First-principles data

We ran r²SCAN on HgSbSe2 (R-3m, #166) and found that its average DOS within approximately ±0.2 eV of the Fermi level is 0.482 states/eV per atom and its Fermi velocity averaged over the Fermi surface is 6.950 10⁵ m/s.